We ran DFT-r2SCAN on SnGe (No. 164) and found that its volume is 29.0 Å³/atom. When β-NbH is calculated with r²SCAN-L, the volume is 10.4 Å³/atom.